First-principles data

Formula  Space group  Functional  Result
AgCoZr4  P4/mmm  r²SCAN  states at the Fermi level per eV per atom of its element (Zr 4d) 0.48; states at the Fermi level per eV per atom of its element (Co 3d) 0.27; states at the Fermi level per eV per atom of its element (Ag 4d) 0.029
FePd2Pt9  P4/mmm  r²SCAN  states at the Fermi level per eV per atom of its element (Fe 3d) 0.31; states at the Fermi level per eV per atom of its element (Pd 4d) 1.21; states at the Fermi level per eV per atom of its element (Pt 5d) 1.11
Cu9Ni3Sr  C2/m  r²SCAN  states at the Fermi level per eV per atom of its element (Sr 4d) 0.24; states at the Fermi level per eV per atom of its element (Ni 3d) 0.74; states at the Fermi level per eV per atom of its element (Cu 3d) 0.11
Sn3Pd4Mg  I4/mmm  r²SCAN  states at the Fermi level per eV per atom of its element (Pd 4d) 0.18; states at the Fermi level per eV per atom of its element (Sn 5s) 0.13; states at the Fermi level per eV per atom of its element (Sn 5p) 0.39
Ag2Mg2Y  P-3m1  r²SCAN  states at the Fermi level per eV per atom of its element (Y 4d) 1.22; states at the Fermi level per eV per atom of its element (Ag 4d) 0.035
Zn8Co4Zr  I4/mmm  r²SCAN  states at the Fermi level per eV per atom of its element (Zr 4d) 1.49; states at the Fermi level per eV per atom of its element (Co 3d) 0.65; states at the Fermi level per eV per atom of its element (Zn 3d) 0.013
Sc6SbS4  Cmcm  r²SCAN  states at the Fermi level per eV per atom of its element (Sc 3d) 1.03; states at the Fermi level per eV per atom of its element (Sb 5s) 0.007; states at the Fermi level per eV per atom of its element (Sb 5p) 0.075; states at the Fermi level per eV per atom of its element (S 3p) 0.069
Y4CuGa12  Im-3m  r²SCAN  states at the Fermi level per eV per atom of its element (Y 4d) 0.60; states at the Fermi level per eV per atom of its element (Cu 3d) 0.14; states at the Fermi level per eV per atom of its element (Ga 4s) 0.096; states at the Fermi level per eV per atom of its element (Ga 4p) 0.28
Au2La5O2  Fmmm  r2SCAN+rVV10  states at the Fermi level per eV per atom of its element (La 5d) 0.73; states at the Fermi level per eV per atom of its element (La 4f) 0.074; states at the Fermi level per eV per atom of its element (Au 5d) 0.071; states at the Fermi level per eV per atom of its element (O 2p) 0.030
YFe2Ga2B  P4/mmm  r²SCAN  states at the Fermi level per eV per atom of its element (Y 4d) 0.73; states at the Fermi level per eV per atom of its element (Fe 3d) 0.54; states at the Fermi level per eV per atom of its element (Ga 4s) 0.013; states at the Fermi level per eV per atom of its element (Ga 4p) 0.16; states at the Fermi level per eV per atom of its element (B 2p) 0.090
SnPdTb  Pnma  r²SCAN  states at the Fermi level per eV per atom of its element (Tb 5d) 0.58; states at the Fermi level per eV per atom of its element (Pd 4d) 0.22; states at the Fermi level per eV per atom of its element (Sn 5s) 0.023; states at the Fermi level per eV per atom of its element (Sn 5p) 0.45
CoFe3  Imma  r²SCAN  states at the Fermi level per eV per atom of its element (Fe 3d) 0.30; states at the Fermi level per eV per atom of its element (Co 3d) 0.17
Sn2Pd2Ce  P2_1/m  r²SCAN  states at the Fermi level per eV per atom of its element (Ce 5d) 0.74; states at the Fermi level per eV per atom of its element (Ce 4f) 0.53; states at the Fermi level per eV per atom of its element (Pd 4d) 0.24; states at the Fermi level per eV per atom of its element (Sn 5s) 0.052; states at the Fermi level per eV per atom of its element (Sn 5p) 0.43
Ga3Zn4Y  P4/mmm  r²SCAN  states at the Fermi level per eV per atom of its element (Y 4d) 0.42; states at the Fermi level per eV per atom of its element (Zn 3d) 0.010; states at the Fermi level per eV per atom of its element (Ga 4s) 0.030; states at the Fermi level per eV per atom of its element (Ga 4p) 0.27
ordered Hf0.5Zr1.5Zn  P4/mmm  r²SCAN  states at the Fermi level per eV per atom of its element (Hf 5d) 0.62; states at the Fermi level per eV per atom of its element (Zr 4d) 1.05; states at the Fermi level per eV per atom of its element (Zn 3d) 0.011
MnAgTe4  C2/m  r2SCAN+rVV10  states at the Fermi level per eV per atom of its element (Ag 4d) 0.054; states at the Fermi level per eV per atom of its element (Mn 3d) 0.27; states at the Fermi level per eV per atom of its element (Te 5s) 0.013; states at the Fermi level per eV per atom of its element (Te 5p) 0.44